DFT results

Crystal & Space group & Method & Remark & Spin wave stiffness [meV Å²] & Exchange stiffness [pJ/m] \\
\hline
trigonal Ba$_{3}$HfO$_{9}$Rh$_{2}$ & No. 164 & r²SCAN & - & 559 & 2.2 \\
trigonal AgF$_{6}$LiRh & No. 163 & r²SCAN & - & 473 & 1.7 \\
monoclinic BaBiCr$_{2}$O$_{8}$ & No. 12 & r²SCAN & - & 644 & 1.2 \\
orthorhombic CrIrNiV & No. 47 & r²SCAN & - & 661 & 7.4 \\
orthorhombic B$_{4}$CrMo$_{3}$ & No. 38 & r²SCAN & - & 334 & 3.0 \\
trigonal Mn$_{2}$O$_{6}$Sr & No. 162 & r²SCAN & - & 239 & 3.4 \\
monoclinic Ge$_{2}$NiSc$_{2}$ & No. 12 & r²SCAN & - & 524 & 1.5 \\
tetragonal Fe$_{2}$NbV & No. 123 & r²SCAN & - & 1160 & 21 \\
trigonal CrRuV & No. 156 & r²SCAN & - & 2480 & 25 \\
C15 CaIr$_{2}$ & No. 227 & r²SCAN & - & 980 & 3.3 \\
tetragonal CrMnTiV & No. 99 & r²SCAN & - & 1960 & 28 \\
monoclinic Br$_{6}$ReTl & No. 15 & r²SCAN & - & 589 & 2.0 \\
tetragonal CrFr$_{2}$I$_{4}$ & No. 139 & r²SCAN & - & 202 & 1.0 \\
cubic CrFeNbV & No. 216 & r²SCAN & - & 3040 & 24 \\
V3Mn2Ni & P4/mmm & r²SCAN & may be wrong, to judge by measurements & 4480 & 43 \\
Pd4Pt & I4/m & r²SCAN & - & 904 & 11 \\
orthorhombic C$_{3}$CrY$_{3}$ & No. 63 & r²SCAN & - & 684 & 1.4 \\
Ta4FeRh & P4/mcc & r²SCAN & - & 598 & 1.9 \\
orthorhombic Fe$_{2}$MgY$_{2}$ & No. 65 & r²SCAN & - & 742 & 11 \\
trigonal Ac$_{3}$Li$_{2}$O$_{9}$Os & No. 164 & r²SCAN & - & 571 & 1.2 \\
TiCo6P4 & P-6m2 & r²SCAN & - & 329 & 4.4 \\